Computed values

Compound; Space group; Theory; Volume [Å³/atom]
TlAgS; Pnma, orthorhombic; r2SCAN+rVV10; 22